Computed values

The neutral Sn vacancy in hexagonal PtSn was studied in r²SCAN with the RPA's correction, where its V_Sn formation energy (RPA-corrected) equals 2.98 eV.